At the PBEsol+SOC level, the MoCo3Al2 (110) surface (space group P4/mmm) (thickness t = 3.9 Å) (remark: doubtful) shows a largest spin moment on one atom of 1.003 μB. According to DFT-r2SCAN, the CsCuF3 (100) surface (space group P4/mbm) (thickness t = 9.7 Å) (remark: doubtful) has a largest spin moment on one atom of 0.770 μB. According to DFT-r2SCAN, V substituting for Ag in α-AgGaO2 (space group R-3m) (1 in 7) (remark: doubtful: differences from other cells or methods may come from unequal k-meshes, smearings or other settings) has a largest spin moment on one atom of 1.601 μB. At the r2SCAN+SOC level, InCoF6 (space group R-3) shows a largest spin moment on one atom of 3.242 μB and a largest orbital moment on one atom, in size of 0.211 μB. According to r2SCAN+D3(BJ)-ATM, Cs16SeCl11Br4 (space group C2/m) has a largest spin moment on one atom of 0.873 μB. At the DFT-PBEsol level, a (100) slab of NaCuF3 (sodium copper trifluoride) (space group Pnma) (thickness t = 8.3 Å) shows a largest spin moment on one atom of 0.647 μB. At the HISS level, the BaCrS2 (100) surface (space group P4/nmm) (thickness t = 4.5 Å) shows a largest spin moment on one atom of 3.484 μB. At the LDA+U level, cubic perovskite CsVF3 shows a largest spin moment on one atom of 2.732 μB. At the r2SCAN+rVV10 level, CaMnF6 (space group R-3) shows a largest spin moment on one atom of 2.567 μB. At the EV93 level, MgMoF6 (space group C2/m) shows a largest spin moment on one atom of 1.760 μB. According to DFT-PBEsol, Cs2TlTiBr6 (space group I4/mmm) has a largest spin moment on one atom of 0.866 μB. According to MS2, Sb substituting for S (Sb_S) (site 2 of 3) in CaPS3 (space group P21/c) (1-in-24 replacement) (remark: doubtful: differences from other cells or methods may come from unequal k-meshes, smearings or other settings) has a largest spin moment on one atom of 0.289 μB. According to mTASK, Gd substituting for Ta (Gd_Ta) (site 2 of 2) in 4Hb-tantalum disulfide (dopant: Gd, 6.25%) has a largest spin moment on one atom of 6.796 μB. At the DFT-HSE06 level, HfCrRuAl (space group F-43m) shows a largest spin moment on one atom of 3.411 μB. At the DFT-r2SCAN level, a neutral B vacancy in Mg3BN3 (space group P4/mmm) (56-atom cell) shows a largest spin moment on one atom of 0.414 μB. At the DFT-r2SCAN level, Cs2NaCrF6 (space group Fm-3m) shows a largest spin moment on one atom of 2.562 μB. At the LDA (VWN) level, NdOBr (neodymium oxybromide) (space group P4/nmm) shows a largest spin moment on one atom of 2.992 μB. At the DFT-HSE06 level, BaOsF6 (space group R-3) shows a largest spin moment on one atom of 1.256 μB. According to vdW-DF2, M'-gadolinium tantalate has a largest spin moment on one atom of 6.758 μB. According to PBEsol+SOC, MoInO4 (space group P21/c) has a largest spin moment on one atom of 0.815 μB and a largest orbital moment on one atom, in size of 0.039 μB. According to DFT (LDA), MnBi2S4 (space group P-1) (remark: not the ground state) has a largest spin moment on one atom of 4.636 μB. According to WC, BaSrCrNbO6 (space group F-43m) (remark: not the ground state) has a largest spin moment on one atom of 2.458 μB. According to HISS, Ca3FeN3 (space group Cmcm) has a largest spin moment on one atom of 2.433 μB. According to mBJ, a neutral vacant Li site (Va_Li) (site 5 of 5) in Li8TeSe3O16 (space group P2) (28-atom simulation cell) (remark: doubtful: the cell, or its vacuum, may be too small for this result) has a largest spin moment on one atom of 0.492 μB.